Simulation summary

compound  space group  case  theory  remark  result
non-crystalline In–Ga–Zn oxide with [In]:[Ga]:[Zn] = 3:1:2  -  O atom (of a hydroxyl; neighbours Zn at 2.07 Å (which has 4 O), In at 2.12 Å (5 O); H at 0.981 Å; 0.98 Å from the defect) at interstitial H (charge +1; as a hydroxyl; nearest metals Zn at 2.4 Å, In at 2.7 Å, In at 2.7 Å, In at 2.7 Å and Ga at 3.4 Å)  LAK ΔSCF on r²SCAN geometries  a learned potential made the glass; without the cell's charged background, about 0.2 eV higher per unit of positive charge  E_B(O 1s) − ⟨E_B(O 1s, defect-free film)⟩ 1.46 eV
a-Si3N4 slab terminated by NH2 (4.3 nm⁻²) and NH (4.3 nm⁻²)  -  MoCl5 adsorbed on a full inhibitor layer of benzenethiol (bound by PhSH + NH2* → C6H5S* + NH3; 3.4 per nm²), less one molecule per cell,, 1.16 nm² surface unit cell  transition-state theory on rev-vdW-DF2//r²SCAN+rVV10  not checked against measurements; one patch of a glass that a learned potential made; the slab has a lower form; with estimated vibrations  Arrhenius parameter E_a of molecular desorption at 400 °C 1.07 eV; log10 of the molecular desorption rate constant in s⁻¹ at 250 °C 8.7; log10 of the molecular desorption rate constant in s⁻¹ at 400 °C 11.0; log10 of the molecular desorption rate constant in s⁻¹ at 550 °C 12.5
protonolysis reaction Nb(CH3)3Cl2(g) + HCl(g) → Nb(CH3)2Cl3(g) + CH4(g)  -  -  PW6B95-D3(BJ)//ωB97X-D3(BJ)  the same calculation in ωB97M-V missed its lab check on transition metals' reaction enthalpies  molar reaction enthalpy Δ_rH at T = 298 K -157.2 kJ mol⁻¹
H2S adsorption on AlN(0001) with F coverage of three quarters relative to the top Al atoms  -  molecular adsorption, coverage 1.00 nm⁻²  RPBE-D3//r²SCAN+rVV10  not checked against measurements; the slab has an unscreened polarization field; a bond of the surface opens  E_ad (negative values indicate attraction to the surface) -1.73 eV
AlF3* dissociation to AlF2* + F* on the NiAl(110) surface exposing both Al and Ni  -  -  rev-vdW-DF2  this method puts whole depositions too far uphill  surface reaction energy ΔE, each adsorbate in its own cell 0.70 eV
gas-phase reaction YFCl2 → YCl2 + F  -  -  a collision-limit estimate on PBE0-D3(BJ)  not checked against measurements  upper bound on log10(k∞/s⁻¹) at 200 °C -54.4; upper bound on log10(k∞/s⁻¹) at 300 °C -42.0; upper bound on log10(k∞/s⁻¹) at 400 °C -33.2
isolated neutral Mn–Pd diatomic system  -  lowest-energy state found, zero impact parameter, as a function of c.m. collision energy  scalar-relativistic MP2  not checked against measurements  classical turning point at 1 eV 1.820 Å; classical turning point at 30 eV 1.270 Å; classical turning point at 100 eV 1.028 Å; classical turning point at 300 eV 0.810 Å; classical turning point at 1000 eV 0.602 Å; classical turning point at 3000 eV 0.4228 Å
atomic Rh adsorbed on the Al/Rh-terminated (211) facet of RhAl (structure type CsCl)  -  ideal bulk-truncated surface  r2SCAN  not checked against measurements; uses lower magnetic states in which it wasn't relaxed; this ideal face wouldn't be stable in equilibrium  Vineyard attempt frequency along [01-1] 19 THz; ν_imag at the saddle point (magnitude), along [01-1] 2.8 THz
Ca and Ti co-doped wurtzite AlN (16.7% and 16.7% of cation sites, respectively)  -  (0001) film, ε_xx = ε_yy = 0%, single SQS cell (Al32Ca8Ti8N48)  r²SCAN+rVV10  -  ρ 3.323 g/cm3; effective IR-active phonon frequency for E ⊥ c 579 cm⁻¹; effective polar phonon frequency parallel to c 497 cm⁻¹
hydroxylated α-Al2O3(0001), with 15.3 bridging OH per nm²  -  adsorbed product of the step O-H* + Hf(MeCp)2Me(OMe) → O-Hf(MeCp)2(OMe)* + CH4, coverage 0.73 per nm²  r²SCAN on r²SCAN+rVV10 geometries  the product may have lower forms  adsorbate-induced VL shift vs. the surface before adsorption 0.97 eV
V(111)/Pca2_1-Hf0.5Zr0.5O2(111)/V(111) junction in short circuit  -  6 cation planes thick, ordered alloy, bcc V strained to fit the film, abrupt single-domain model, polarization counted from cubic fluorite, at the interface that the polarization points away from  r²SCAN+rVV10  not checked against measurements; an electrode reconstructed  interplanar distance from the film's interfacial cation layer to the nearest electrode plane 2.39 Å; buckling of the first electrode layer 0.30 Å; areal Bader charge density of the nearer half of the electrode 3.19 e/nm²; average Bader charge per O atom in the film's outermost O layer -1.35 e; maximum protrusion of film oxygen beyond the film's outermost cations 1.30 Å
SiO2 on Si0.75Ge0.25(110) biaxially strained to the Si lattice constant  -  Si atom (bonded to 4 O at 1.61 to 1.63 Å; 4.9 Å from the defect's centre; 5.0 Å into the amorphous SiO2 from the interface) at a Si dangling bond (backed by three O) (charge 0; spin moment 1 μB; 4.3 Å into the amorphous SiO2 from the interface) in a stack  PBEsol ΔSCF on HSE06 geometries  atoms' shifts narrowly missed their lab check; one small model of the interface; the frozen core made Si's shifts 12% too large in test molecules; includes this model's interface dipole  initial-state part of ΔE_B(Si 2p) w.r.t. the mean E_B of interior sites in Si0.75Ge0.25 with the defect absent 1.40 eV; Si 2p final-state shift vs. the average peak position in the interior of the pristine Si0.75Ge0.25 2.28 eV
hafnium zirconate  P-1  point defect Mg(i), ordered alloy  r²SCAN with HSE06 band edges  the carriers may be the host's own; a lower state may be missing; the host's gap may be too narrow; the carriers probably lie mostly on the host's atoms  (+1/+2) level relative to the valence band maximum 4.64 eV; (+1/+2) level's depth below the conduction band minimum 0.74 eV
gaseous InMe3(PH3)⁺  -  doublet, cation of: trimethyl(phosphine)indium  ωB97X-D3(BJ)  -  minimum center–ligand bond length r(In–C) 2.109 Å; longest In–C distance from the central atom to a ligand 2.606 Å; interatomic distance d(In-P) 2.733 Å; smallest angle subtended at indium by two bonded carbon atoms 96 deg; θ_max(C–In–C) 153 deg; minimum C-In-P angle 92 deg
first transition state in the aqueous cleavage of the B-O bond of B(OH)2-OSi(OH)3 (a cluster model of borosilicate glass) by HF  -  3 further explicit waters, etchant at 1 mol/L, associative path; at this point: B-F forms and H transfer  ωB97M-V/SMD//B3LYP-D4  -  Wiberg bond order (WBO) of the boron–oxygen bond to the leaving group 0.89; IAO partial charge of the central B 0.95 e; leaving-oxygen IAO charge -0.88 e; WBI of the forming B–F bond 0.27
loss of one H atom from a ligand of adsorbed Rh(acac)2 yielding Rh(CH3C(O)CHC(CH2)O)(acac)* and H* on Rh(211)  -  acac: acetylacetonate  optB88-vdW//rev-vdW-DF2  the same calculation in rev-vdW-DF2 missed its lab check  intrinsic activation energy of the surface step, from the adsorbed reactant 0.37 eV